Crystal & Symmetry & Functional & Largest atomic moment [μB] & Magnetisation [T] & Size of the spin polarisation at Fermi level [%] & Lead of parallel spins over the best other order [meV per magnetic atom] \\
\hline
CoIr3 & Pm-3m & r²SCAN & 2.04 & 0.00 & 0.0 & -55.5 \\